Computed values

Compound; Space group; Functional; Remark; Result
FeScSrBaO6; F-43m; HSE06; not the ground state; "Hill-averaged shear modulus GH 99.87 GPa; E_Hill 248.1 GPa; c11 288.1 GPa; c12 96.54 GPa; c44 102.7 GPa; maximum site-projected spin moment 2.727 μB"
Ir2NiSn; P4/mmm; SevenNet-0 (machine-learned potential); -; "Hill-averaged shear modulus GH 47.96 GPa; E_Hill 133.6 GPa; c11 280.9 GPa; c12 183.7 GPa; c13 183.1 GPa; c33 226.6 GPa"
TlHgAsSe; R3m; PET-OMAD-S (machine-learned potential); -; "Hill-averaged shear modulus GH 18.01 GPa; E_Hill 48.04 GPa; c11 76.51 GPa; c12 35.33 GPa; c13 31.22 GPa; c33 84.56 GPa"
LiMgSc8Cu2Zn4; P2/m; PET-OMat-S (machine-learned potential); -; "Hill-averaged shear modulus GH 33.10 GPa; E_Hill 85.18 GPa; isotropic Poisson ratio (VRH) 0.287; polycrystalline longitudinal sound velocity 5.107 km/s; transverse wave speed cT in a polycrystalline solid 2.793 km/s; elastic Debye temperature θD 347.1 K"